Within PBEsol, In3RhGa2 in Immm is found to have a volume per atom of 19.7 Å³/atom.